Q: What does HSE06 give for Ag8Ga7MnO8S7Se [P1]?
A: The theoretical energy band gap is 0.79 eV.

Q: What does HSE06 give for B3SbSe6 [P-1]?
A: The theoretical energy band gap is 2.62 eV.

Q: What does HSE06 give for MgNiP2S6 [P2_1]?
A: The theoretical energy band gap is 2.88 eV.

Q: What does r²SCAN give for tetragonal BaO4W?
A: The theoretical energy band gap is 5.24 eV.

Q: What does HSE06 give for K2PtS [Cmcm]?
A: The theoretical energy band gap is 0.68 eV.

Task: estimate the r²SCAN result for BaCu2S4Sn [C222_1].
Answer: theoretical energy band gap 1.31 eV
As measured, BaCu2S4Sn (trigonal, P31) has a band gap of 1.96 eV.

Task: estimate the HSE06+D3 result for Al2Te4Zn [Pnma].
Answer: theoretical energy band gap 2.08 eV

Q: What does r2SCAN+rVV10 give for Cs2Hf8NiBe7HgTe8 [P1]?
A: The theoretical energy band gap is 0.00 eV.